Computed values

Task: estimate the TASK on r²SCAN geometries result for Te-doped Ge (Fd-3m, 3.12 at.% substitutional Te, 1.4×10²¹ cm⁻³) (periodic array of neutral dopants, at the undoped r2SCAN lattice, no spin-orbit coupling, conduction band edge taken at L) (remark: the same calculation in HSE06 missed its lab check; the band edge that is followed isn't the host's outermost in this method).
Answer: calculated doped-minus-undoped band gap difference using the host-like band edges -0.015 eV

Task: estimate the DFT-r2SCAN result for SiGe (F-43m) at a substitutional B doping level of 2.2×10²⁰ cm⁻³ (Ge-site dopant fraction x = 0.926%) (ordered alloy, periodic array of neutral dopants, at the undoped r2SCAN lattice, no spin-orbit coupling) (remark: the same calculation in HSE06 missed its lab check).
Answer: calculated doped-minus-undoped band gap difference using the host-like band edges -0.007 eV